First-principles data

gaseous GeOBr2, name: dibromooxogermanium
functional: G0W0@ωB97X-D3(BJ)//ωB97X-D3(BJ)
remark: not checked against measurements
vertical ionization energy from occupied level 10 (counted from the HOMO, degenerate levels as one): 25.2 eV
vertical ionization energy from occupied level 11 (counted from the HOMO, degenerate levels as one): 25.7 eV
vertical ionization energy from occupied level 12 (counted from the HOMO, degenerate levels as one): 28.4 eV